With r2SCAN, we obtain for La2MgGeO6 (R-3) (temperature: 300) a lattice thermal conductivity in its best direction at 300 K by the Boltzmann equation in r2SCAN of 3.75 W/(m K), a mean lattice thermal conductivity with one isotope of each element at 300 K by the Boltzmann equation in r2SCAN of 3.08 W/(m K), a share of the heat-carrying phonons' scattering that is by four-phonon collisions at 300 K by the Boltzmann equation in r2SCAN of 16.0 %, a free path beyond which half of the heat is carried at 300 K by the Boltzmann equation in r2SCAN of 5.5 nm, a lattice thermal conductivity along a at 300 K by the Boltzmann equation in r2SCAN of 2.70 W/(m K) and a lattice thermal conductivity along b at 300 K by the Boltzmann equation in r2SCAN of 2.70 W/(m K).

With r2SCAN, we obtain for Fe2BeAs2 (P21/m) a volume of 16.1 Å³ per atom.

With Boltzmann equation in r²SCAN, we obtain for Cs4BiSb3 (No. 4) a share of the lattice thermal conductivity that is tunnelling between modes at 300 K by the Boltzmann equation in r2SCAN of 27.00 %, a ratio of the best direction's lattice thermal conductivity to the worst's at 300 K by the Boltzmann equation in r2SCAN of 2.05, a lattice thermal conductivity in its worst direction at 300 K by the Boltzmann equation in r2SCAN of 0.18 W/(m K), a mean width of the phonons, as a share of their frequency, at 300 K by the Boltzmann equation in r2SCAN of 4.40 % and a mean lattice thermal conductivity in r2SCAN at 300 K of 0.25 W/(m K).

Calculations on MgHf2N3 (No. 65) with r²SCAN, for the best-conducting or the mean polarisation yield an energy of the lowest plasmon for the best-conducting or the mean polarisation of 2.30 eV.

Calculations on the (100) facet of ScIn4S7 (No. 12) with r²SCAN+rVV10 yield a surface energy of 0.40 J/m².

Calculations on the (001) facet of PtSiP4 (No. 14) with r2SCAN yield a surface energy of 1.05 J/m².

Calculations on the (10-10) surface of SrHfS2 (P63/mmc) with r2SCAN yield a surface energy of 0.67 J/m².

Calculations on K20NaGe5O4 (No. 216) with r2SCAN yield a contrast of the reflectance between polarisations at 633 nm of 0 points, a mean ε2 of the transitions between bands from 800 to 2500 nm of 12.0, a mean absorption of a small sphere in water from 700 to 1350 nm of 28.7 μm² per μm³ and a mean absorption of a small sphere in water from 400 to 700 nm of 31.9 μm² per μm³.